MgZn13 (Fm-3c) by SevenNet-l3i5 (machine-learned potential) → formation energy per atom 0.00 eV/atom
EuAl2Si2 (P-3m1), on the lattice of CaAl2Si2 by PBEsol → maximum spin magnetic moment on a single atom 6.495 Bohr magnetons
trigonal CPbSiSn (P3m1) by LDA → density of states N(E) averaged over approximately EF ± 0.2 eV 0.301 states/eV per atom
tetragonal BiHgO2 (P4mm) by PBE → density of states N(E) averaged over approximately EF ± 0.2 eV 1.036 states/eV per atom, average electron speed at the Fermi level 1.371 10⁵ m/s